formula  symmetry  case  functional  remark  result
alpha′-InAg$_{3}$  Pm$\bar{3}$m, No. 221  Cu incorporated on the Ag sublattice ($\mathrm{Cu_{Ag}}$), 1-in-24 replacement  r2SCAN  -  substitution energy 0.33 eV
Sn$_{2}$Ni$_{2}$CuAu$_{3}$  Amm2, No. 38  Ag incorporated on the Cu sublattice ($\mathrm{Ag_{Cu}}$), 1-in-4 replacement  PBEsol  doubtful  unit-cell parameter a 4.281 Å; lattice parameter b 5.804 Å; c-axis length 10.41 Å
In$_{2}$Sc$_{2}$YN$_{5}$  Imm2, No. 44  (010)-oriented surface, 4.6-Å-thick slab  LDA  -  calculated lowest direct bandgap 1.098 eV
nickel diarsenide (NiAs$_{2}$)  Fm$\bar{3}$m, No. 225  -  LDA  without LO-TO splitting  top zone-centre optical mode 177 1/cm
HgCdSTe  R3m, No. 160  -  PBEsol  -  unit-cell parameter a 4.368 Å; c-axis length 21.46 Å; crystal density 6.642 g/cm³; mean distance to the closest neighbouring atom 2.598 Å; min. internuclear distance 2.505 Å
potassium tetrabromoplatinate(II) (K$_{2}$PtBr$_{4}$)  P4/mmm, No. 123  Se incorporated on the Br sublattice ($\mathrm{Se_{Br}}$), (001) biaxial strain ε$_{∥}$ = +2.4% (ordered-cell indexing), 12.5% Se  HSE06  doubtful  calculated largest energy gap near the Fermi level 1.351 eV
ZnMgSSe  P3m1, No. 156  Cl incorporated on the Se sublattice ($\mathrm{Cl_{Se}}$), 1-in-9 replacement  PBEsol  -  substitution energy 1.16 eV
GeSi3  Pmma  (110) surface, 4.1 Å film, hydrogen-capped  LDA  -  calculated bandgap energy 2.61 eV
K4NaCl5  C2/m  (100) surface, 19.1 Å film  PBE  -  γ$_{surf}$ 0.33 J m⁻²
AlGa$_{4}$P$_{2}$As$_{3}$  R3m, No. 160  (11$\bar{2}$0)-oriented surface, 7.8-Å-thick slab  r2SCAN  -  valence band maximum below the vacuum level 5.40 eV
Zn$_{2}$CdO$_{3}$  P3m1, No. 156  neutral O vacancy ($\mathrm{V_{O}}$) (site 1 of 6), 36 atoms per supercell  revPBE  -  calculated largest energy gap near the Fermi level 0.702 eV; calculated energy gap between occupied and unoccupied states 0.702 eV
IrNiSi$_{2}$  Pmn2$_{1}$, No. 31  (100)-oriented surface, 5.2-Å-thick slab  PET-OMat-S (machine-learned potential)  -  γ$_{surf}$ 1.84 J m⁻²